Calculated properties

Calculations on the reaction 1/2 [Cu(Me-amd)]2(g) + 1/2 Al(CH3)3(g) → Cu(s) + 1/2 Al(Me-amd)(CH3)2(g) + 1/2 HMe-amd(g) + 1/4 C2H4(g) (HMe-amd: N,N'-dimethylacetamidine, Me-amd: N,N'-dimethylacetamidinate) with CCSD(T) with measured sublimation enthalpies yield a 298 K reaction enthalpy of -0.67 eV. With r2SCAN+rVV10, we obtain for a Sn-for-S substitution in Ge4Se3S (space group No. 2) (an ordered alloy) an unpaired-electron count n_unp at a net charge of +4 of 0.0, an unpaired-electron count n_unp at a net charge of +2 of 0.0 and an unpaired-electron count n_unp at a net charge of 0 of 0.0. Calculations on one incorporated water molecule, molecular or as an OH pair, in amorphous Ga-Zn-O with atomic ratio Ga:Zn = 2:1 (at a site beside a void where it rests at charge 0 as a whole molecule, with O bonded to Zn at 2.05 Å, Fermi level at the conduction band minimum, against water vapour) with HISS (remark: a learned potential made the glass; not checked against measurements, and a related check on crystals missed; without dispersion; one site in one model) yield an E_form, charge state 0 of -0.79 eV. Calculations on a complex of K in an interstitial position and a C-for-Si substitution in alpha-quartz SiO2 (space group No. 154) (charge 0, spin 1/2, about C1 symmetry, nucleus: O with 1 C at 1.31 Å and 1 Si at 1.62 Å, 1.31 Å from the atom with the most spin) with HSE yield a site-projected net spin of p character (PAW sphere) of 0.059 electrons. Calculations on a C atom (bonded to H and 2 C; C-C 1.41 to 1.42 Å) of intact adsorbed Pt(MeCp)Me3 on a-InGaZnO4 with OH coverage of 6.9 nm⁻² (coverage 0.86 per nm²) with r2SCAN ΔSCF on r2SCAN+rVV10 geometries (remark: not checked against measurements; one small patch, and a learned potential made the glass; the surface is metastable, as it has a lower form; partly dissociated, with a bond stretched by over 18%; a bond of the surface opens) yield a core-level C 1s binding-energy shift (relative to C bonded to H, 2 C and Pt in gaseous Pt(MeCp)Me3, 1.41, 1.43 and 2.33 Å from its heavy neighbours) of -1.32 eV, an initial-state part of the C 1s shift (relative to C bonded to H, 2 C and Pt in gaseous Pt(MeCp)Me3, 1.41, 1.43 and 2.33 Å from its heavy neighbours) of -0.18 eV and a final-state (screening) part of the C 1s shift (relative to C bonded to H, 2 C and Pt in gaseous Pt(MeCp)Me3, 1.41, 1.43 and 2.33 Å from its heavy neighbours) of -1.14 eV. Calculations on an O atom (bonded to 4 In; 3.43 Å from the defect) at interstitial H (charge +1; as a hydroxyl; nearest metals In at 2.7 Å, In at 2.7 Å, In at 2.7 Å, In at 3.2 Å and In at 3.8 Å) in amorphous In2O3 with HSE06 on r2SCAN geometries (remark: such values missed their lab check; a learned potential made the glass; the structure isn't a minimum in HSE06) yield a C_Q (e²qQ/h) of ¹⁷O of 2.89 MHz. Calculations on MoO2Br2(ads) on Si-terminated t-MoSi2(112) (Br precoverage = 6.5 nm⁻²) (1.24 nm² cell) with rev-vdW-DF2 (remark: the surface itself rearranges; it may split as it lands; the layer has a lower arrangement that the search missed) yield a smallest bond length between Mo of the adsorbate and Si of the surface of 2.48 Å, a minimum Mo-Mo bond length between adsorbate and surface of 2.95 Å, a smallest bond length between Br of the adsorbate and Si of the surface of 2.45 Å, a smallest bond length between O of the adsorbate and Si of the surface of 1.69 Å, a smallest bond length between O of the adsorbate and Mo of the surface of 2.15 Å and a longest Mo-Br bond length in the adsorbate of 2.77 Å. With transition-state theory on r2SCAN+rVV10, we obtain for a single Al adatom at an A-type step on Al(111) with In in every other edge site (remark: this method missed its lab check on barriers; the adatom is metastable, as it's lower once it enters or rearranges the surface; the added element's arrangement is assumed; only a scale, as the barrier is under 3 kT) a k_terrace per path for hopping (T = 25 °C) of 4e+11 s⁻¹, a k_terrace per path for hopping (T = 100 °C) of 6.2e+11 s⁻¹, a k_terrace per path for hopping (T = 250 °C) of 1e+12 s⁻¹ and a k_terrace per path for hopping (T = 400 °C) of 1.3e+12 s⁻¹. Calculations on the aqueous cleavage of the Si-O bond of Si(NH2)3-OSiH3 (a cluster model of silicon oxynitride) by H2PO4⁻ (3 further explicit waters, etchant at 1 mol/L, associative path) with ωB97M-V/SMD//B3LYP-D4 (remark: this method missed its lab check; in ωB97M-V/SMD it lies below a neighboring minimum, so is no barrier from that side) yield a Gibbs energy ΔG of transition state 3 (hydrogen transfer step) with respect to infinitely separated reactants at 25 °C of 4.5 kJ mol⁻¹. With PBE0-D3(BJ)/SMD//B3LYP-D4, we obtain for the aqueous cleavage of the Zr-O bond of ZrF3-OSi(OH)3 (a cluster model of a silicate of Zr) by HCl (3 further explicit waters, etchant at 1 mol/L, its parts already together, a path on which the metal first binds the new group) (remark: this method missed its lab check; the metal has fewer neighbors than in many solids, so may react far more easily than its film; the metal may hold too few waters; ωB97M-V's barriers on metals are below measured ones; forms with a further bridge, which can be much lower, were left out) a Δ‡G at 25 °C (greatest increase from the reactants or any preceding local minimum) of 45.0 kJ mol⁻¹ and a log10 of the per-bond transition state theory rate in s⁻¹ at 25 °C with 1 M preformed etchant complex of 4.9. With HSE06 on r2SCAN geometries, we obtain for a Zn atom (bonded to 5 O; 3.78 Å from the defect) at interstitial H (charge +1; as a hydroxyl; nearest metals Zn at 2.3 Å, Zn at 2.4 Å, In at 2.7 Å, Zn at 2.9 Å and In at 2.9 Å) in indium zinc oxide (amorphous, 2 In per 1 Zn) (remark: such values missed their lab check; a learned potential made the glass) a ⁶⁷Zn quadrupole coupling constant (C_Q) of -19.0 MHz. With r2SCAN+rVV10 on rescaled rev-vdW-DF2 geometries, we obtain for outward hopping of C at the Al termination of NiAl(100) (1.5 C atoms/nm², from its most stable site up to 2.15 Å deep to that on the surface) (remark: not checked against measurements; a host atom moved far off its site; metastable, as a structure with a displaced host atom lies lower; a lower minimum on the inner side makes the barrier from there higher; the saddle leads to a state with a displaced host atom; not the effective barrier, as the route passes a lower minimum that would trap the atom) a transition-state energy relative to the initial state, excluding zero-point energy of 0.00 eV.